First-principles data

Crystal; Space group; System; Functional; Remark; Result
Ga₂AgLiS₄; I-4, tetragonal; using the LiAgGa₂Se₄ cell parameters; DD-RSH-CAM; -; computed VBM–CBM gap 3.29 eV
Ca₆S₅Te; C2/m, monoclinic; -; PBEsol; -; ΔEf -2.09 eV/atom
SnZrCl6; R-3; -; HSE06; -; computed VBM–CBM gap 3.23 eV
Al₂GaScN₄; P-42m, tetragonal; -3% [001] uniaxial strain; HSE06; -; computed VBM–CBM gap 4.35 eV
IrCoGe₂; Pmn2₁, orthorhombic; -1% [010] uniaxial strain; HSE06; doubtful: it relaxed to a cell whose proportions differ from the given one's by over 8%; softest optical mode frequency at q = 0 (negative if unstable) 85.07 1/cm
Ir₂CuRu; Fm-3m, cubic; -; r2SCAN; -; volume 14.0 Å^3/atom
InAgNa₂Se₂; P-6m2, hexagonal; -; HSE06; -; volume 24.2 Å^3/atom
MoSSe; P3m1, trigonal; -; optB86b-vdW; doubtful: it includes the strain energy of another functional's geometry; ΔEf -0.86 eV/atom